Computed values

LaRu$_2$SiC (Cmcm) by r2SCAN -> magnetic moment 0.00 μB/atom
Fe$_2$Cr$_3$O$_{12}$ (C2/c) by r²SCAN+U+rVV10 -> magnetic moment 0.00 μB/atom
Ag4PbMg13In2Te20 (I-4) by r²SCAN+rVV10 -> magnetic moment 0.00 μB/atom
Sc9Ti3N13 (R3) by r2SCAN -> magnetic moment 0.00 μB/atom
half-Heusler ZrNiGe by r2SCAN -> magnetic moment 0.00 μB/atom
Sc$_2$TiO$_5$ (Pnma) by HSE06 -> magnetic moment 0.00 μB/atom
Zn$_{11}$BeTe$_2$Se$_{10}$ (P3m1) by r2SCAN -> magnetic moment 0.00 μB/atom
HfV$_{10}$O$_{27}$ (P1) by HSE06 -> magnetic moment 0.00 μB/atom
Ti$_2$Sn$_2$N (P6$_3$/mmc) by r2SCAN -> magnetic moment 0.00 μB/atom
VGeSi (P3$_2$12) by r2SCAN (remark: the magnetic order is undecided) -> magnetic moment 0.10 μB/atom
Cu$_2$SnTe$_3$ (Imm2) by r²SCAN+rVV10 -> magnetic moment 0.00 μB/atom
Sc$_2$NiAl$_8$ (P4/mmm) by r2SCAN -> magnetic moment 0.00 μB/atom